{"formula": "otherwise H-covered 4H-SiC(11-20)", "case": "reaction H(g) + NH2* → NH* + H2(g) (abstraction by a radical) at a surface Si atom, a neighbouring C bears H, 1.07 nm² cell", "xc": "r²SCAN+rVV10", "ZPE contribution to the surface reaction barrier E_a, referenced to the adsorbed reactant [eV]": -0.08, "ΔZPE of the transition state relative to the separated reactants [eV]": -0.03, "zero-point energy correction to the adsorption energy before reaction [eV]": 0.04, "ZPE correction to the reaction energy, separated reactants → separated products [eV]": -0.09}